orthorhombic Al2 Ga1 La1 Pd1 in Imm2; r2SCAN meta-GGA; DOS within ~0.2 eV of E_F: 0.438 states/eV per atom
Zr3RuAl3Ge2 in P31m, Si substituting for Ge, 1 in 6; PBEsol+DMFT; largest local d moment surviving at long times in the paramagnet: 0.065 μB; highest instantaneous on-site magnetic moment of the d electrons: 1.421 μB